DFT results

## Fe$_{2}$Zn (space group I4/mmm, tetragonal)
DFT-r2SCAN results
cell volume per atom: 12 A^3/atom

## PbAt$_{2}$ (space group P6$_{3}$mc, hexagonal)
r²SCAN+rVV10 results
cell volume per atom: 45 A^3/atom

## Rb4BeSb2 (space group R-3m)
r²SCAN+rVV10 shifted to the HSE06 gap results
static refractive index n(0): 2.25
high-frequency relative permittivity: 5.05
n at 589 nm: 2.71
double refraction at long wavelengths: 0.369
Δn at 589 nm: 0.753
direct optical absorption onset E$_{onset}$ at 1 μm⁻¹: 2.28 eV

## Ti$_{3}$Ni$_{4}$ (space group R$\bar{3}$, rhombohedral)
DFT-r2SCAN results
C11: 240 GPa
C12: 160 GPa
C13: 136 GPa
C33: 282 GPa
C44: 37.8 GPa
C14: -7.8 GPa

## Sc4Ge2O (space group I4/mmm)
DFT-r2SCAN results
principal EFG component V$_{zz}$ at the Ge site: -3.31 ×10²¹ V/m²
electric field gradient asymmetry η at the germanium nucleus: 0.00
size of the Ge NMR quadrupolar coupling C$_{Q}$: 15.7 MHz
highest pure quadrupole resonance frequency of germanium: 2.61 MHz
principal EFG component V$_{zz}$ at the O site: 4.02 ×10²¹ V/m²
electric field gradient asymmetry η at the oxygen nucleus: 0.00

## Na$_{2}$MnO$_{2}$ (space group C2/c, monoclinic)
r²SCAN+U shifted to the HSE06 gap results
static refractive index n(0): 1.79
high-frequency relative permittivity: 3.19
n at 589 nm: 1.86
double refraction at long wavelengths: 0.013
Δn at 589 nm: 0.012
direct optical absorption onset E$_{onset}$ at 1 μm⁻¹: 2.53 eV

## C$_{30}$H$_{22}$Fe$_{2}$N$_{4}$O$_{4}$ (space group P$\bar{1}$, triclinic)
r²SCAN+rVV10 results
2p orbital population per N atom (occupied states): 3.4
N 2p-band center vs. VBM (occupied states): -5.27 eV
1s orbital population per H atom (occupied states): 0.7
H 1s-band center vs. VBM (occupied states): -7.02 eV
3d orbital population per Fe atom (occupied states): 6.7
Fe 3d-band center vs. VBM (occupied states): -0.62 eV

## Nb$_{5}$Te$_{8}$ (space group P312, trigonal)
r²SCAN+rVV10 results
J$_{s}$: 0.015 T
electron spin polarisation at ε$_{F}$: 15 %